DFT results

Calculations on a Ni atom occupying an Al lattice site in cubic ordered In₀.₂₅Al₀.₇₅Sb [P4̄3m, no. 215] with the study of a defect (r2SCAN+rVV10, against HSE06's band edges) yield an E_f(defect) at EF = (EV + EC)/2 for the most favorable chemical potentials of 1.77 eV.

Calculations on orthorhombic YInSe₃ [Pnma, no. 62] with r2SCAN+rVV10 yield a formation enthalpy of -1.39 eV per atom.

With r2SCAN, we obtain for monoclinic Hf₂GaGe(011) surface [P2₁/m, no. 11] a surface energy σ of 1.81 J/m^2.

With r2SCAN, we obtain for tetragonal TaRu₄Ga₃ [I4/mmm, no. 139] a magnetization M of 0.00 μB per atom.